Q: What does r²SCAN give for orthorhombic ordered GaP$_{0.25}$Sb$_{0.75}$ (space group Amm2) (remark: without LO-TO splitting)?
A: The maximum zone-center phonon frequency (no LO-TO splitting) is 315 cm^-1.

Q: What does HSE12s give for tetragonal LaLuP$_2$ (space group P4/mmm)?
A: The bulk modulus B is 83 GPa.